## platinum silver oxide Pt3AgO (P2/m)
DFT (r2SCAN) results
remark: the magnetic order is undecided
magnetization M: 0.1 Bohr magnetons per atom

## gallium boride Ga7B3 (P-3m1)
DFT (r2SCAN) results
magnetization M: 0.0 Bohr magnetons per atom

## DyAl2PBr6 (P-1)
r2SCAN+rVV10 results
remark: 4f moments left out
magnetization M: 0.0 Bohr magnetons per atom

## Be6SiC4 (R3m)
DFT (r2SCAN) results
magnetization M: 0.0 Bohr magnetons per atom

## WIr2Be9 intermetallic (Pmmn)
DFT (r2SCAN) results
magnetization M: 0.0 Bohr magnetons per atom

## Hf2NbFe (P3m1)
DFT (r2SCAN) results
remark: the magnetic order is undecided
magnetization M: 0.4 Bohr magnetons per atom

## scandium titanium oxide ScTi3O6 (Cmmm)
r2SCAN+U results
magnetization M: 0.0 Bohr magnetons per atom

## zirconium oxide Zr3O (R-3m)
DFT-PBEsol results
magnetization M: 0.0 Bohr magnetons per atom